First-principles data

monoclinic OsCaTl$_{2}$O$_{6}$ (space group C2/m, No. 12) was studied in r²SCAN, where its E$_{form}$ equals -1.50 eV atom⁻¹. Within r2SCAN+rVV10, orthorhombic VLi$_{2}$Cs$_{2}$Te$_{4}$ (space group C222, No. 21) is found to have a calculated band gap with SOC of 0.00 eV. Within r2SCAN+rVV10, triclinic C$_{17}$H$_{12}$ClN$_{3}$O$_{5}$ (space group P$\bar{1}$, No. 2) is found to have a CBM effective mass of 25.00 mₑ. Within r²SCAN, orthorhombic Cu$_{3}$ErBa$_{2}$O$_{7}$ is found to have a Ba 5d projected DOS at the Fermi level (states/eV per Ba atom) of 0.015, an Er 5d projected DOS at the Fermi level (states/eV per Er atom) of 0.009, a Cu 3d projected DOS at the Fermi level (states/eV per Cu atom) of 0.32 and an O 2p projected DOS at the Fermi level (states/eV per O atom) of 0.19. Within HSE, Na2TiSb2S6 (space group C2/m) is found to have a calculated VBM–CBM gap of 1.04 eV. Within r²SCAN, cubic AlIrCoSc (space group F$\bar{4}$3m, No. 216) is found to have a mean atomic volume of 14.3 Å3/atom. Within r²SCAN, tetragonal ZrSc$_{2}$As$_{2}$ (space group P4/mbm, No. 127) is found to have a reflectance trough wavelength of 460 nm and a reflectance R(λ$_{dip}$) of 39 %. MnAuAl (space group P4/mmm) was studied in r²SCAN, where its E$_{form}$ equals -0.32 eV atom⁻¹. Within r²SCAN, monoclinic Zn$_{2}$Mg$_{2}$Y$_{3}$ (space group C2/m, No. 12) is found to have a ρλ along the worst axis of 21.7 ×10⁻¹⁶ Ω m². hexagonal Zn$_{6}$RhMg (space group P6/mmm, No. 191) was studied in r²SCAN, where its real part of the dielectric constant at a wavelength of 633 nm equals -6.6 and its Im(ε) at 633 nm equals 30. orthorhombic IrPrGe$_{2}$ (space group Immm, No. 71) was studied in r²SCAN, where its Drude plasma energy ħΩ_p equals 3.04 eV, its RMS Fermi velocity equals 4.35 ×10⁵ m/s, its bulk resistivity × electron mean free path equals 25.4 ×10⁻¹⁶ Ω m², its smallest intraband plasma frequency equals 2.17 eV, its maximum plasma frequency equals 4.28 eV and its ρλ product along the best axis equals 13.6 ×10⁻¹⁶ Ω m². monoclinic VSr$_{2}$Cl$_{6}$ (space group P2$_{1}$/c, No. 14) was studied in r2SCAN+U+rVV10, where its net magnetic moment μ equals 0.33 μB per atom. Within r2SCAN+U, monoclinic Mn$_{2}$CaSbO$_{4}$ (space group C2/c, No. 15) is found to have a rigidity modulus of 41.9 GPa, an E-modulus of 112 GPa, a transverse contraction ratio of 0.34, a mass density of 5.20 g/cc, a bulk modulus B of 109 GPa and a universal anisotropy of 1.9. orthorhombic MoW$_{2}$Ti$_{3}$B$_{4}$ (space group Amm2, No. 38) was studied in r²SCAN, where its reflectance at 450 nm equals 50 %, its reflectance at 550 nm equals 54 %, its reflectance at 633 nm equals 54 % and its reflectance at 650 nm equals 54 %. monoclinic C$_{12}$H$_{12}$FeN$_{10}$O$_{2}$ (space group P2$_{1}$/c, No. 14) was studied in r2SCAN+rVV10, where its electron density-of-states effective mass equals 7.4 mₑ, its CB effective density of states at 300 K equals 5.1e+20 cm^-3, its gap to the next-higher conduction band equals 0.00 eV, its valence-band density-of-states effective mass equals 23 mₑ, its valence-band effective DOS at 300 K equals 2.8e+21 cm^-3 and its VB1–VB2 splitting equals 0.00 eV. tetragonal Pt$_{6}$RhMg (space group P4/mmm, No. 123) was studied in r²SCAN, where its mean atomic volume equals 15.1 Å3/atom.